First-principles data

formula & symmetry & system & functional & remark & result \\
\hline
monoclinic arsenic triselenide & P2₁/c, #14 & Cl substituting for Se (ClSe), 2-fold As-coordinated 4e site, d_avg = 2.41 Å, growth conditions minimizing the formation energy, μ_Cl = -1.2 eV and μ_Se = -0.23 eV with the elemental references set to zero & r²SCAN+rVV10 with HSE06 band edges & not checked against measurements & formation energy with Fermi level at valence band top (charge +1) -0.04 eV; formation energy with Fermi level at valence band top (charge 0) 0.95 eV; formation energy with Fermi level at valence band top (charge -1) 2.46 eV; formation energy with Fermi level in mid gap 0.95 eV \\
Cu(111) under a methylated silica monolayer that faces it with 2 methyl groups and 2 hydroxyl groups per Si8O12 cell & - & a proxy for a low-k dielectric & r²SCAN+rVV10 & an idealized interface & shortest Cu-C distance 3.11 Å; shortest Cu-H distance 2.48 Å; shortest Cu-O distance 2.34 Å; shortest Cu-Si distance 3.83 Å; work function including the monolayer's own dipole 3.83 eV; Bader charge of the monolayer per cell -0.11 e \\